## a bilayer of WSSe (S-W-Se from the bottom) on WSSe (Se-W-S from the bottom) with its upper layer shifted 5/12 of the cell's long diagonal from AbA AcA stacking, sites lettered from the bottom, anions in capitals, AbA BaB is at 1/3
r²SCAN+rVV10 results
remark: not checked against measurements
ΔE relative to AbA BaB stacking: 9.16 meV per unit cell
interlayer spacing d (between the facing atomic planes): 3.167 Å